First-principles data

Task: estimate the LDA result for rhombohedral C4F6 (#166) (under 1.5 GPa).
Answer: calculated energy band gap 5.91 eV

Q: What does LDA give for hexagonal Ir6TaNb (#187)?
A: The calculated energy band gap is 0.00 eV.

Task: estimate the HSE06 result for tetragonal CoAu2Sr2O2Se2 (#139).
Answer: calculated energy band gap 0.00 eV

Q: What does PBEsol give for cubic TiZnF6 (#225) (under 16 GPa)?
A: The calculated energy band gap is 3.99 eV.

Q: What does r2SCAN+D3(BJ) give for SnV2S6 (C2/m) (spins alternating (010) planes)?
A: The calculated energy band gap is 0.00 eV.

Q: What does r2SCAN+SOC give for In3Ag2Co2Sb3 (P3m1) (-3.6% uniaxial strain along [1-100], other dimensions held)?
A: The calculated energy band gap is 0.00 eV.

Task: estimate the GAM result for tetragonal CaSbNO2 (#140).
Answer: calculated energy band gap 0.00 eV

Task: estimate the GLLB-SC result for rhombohedral BaNa4As2 (#166) (ε_biax = +3% in the (10-10) plane).
Answer: calculated energy band gap 1.79 eV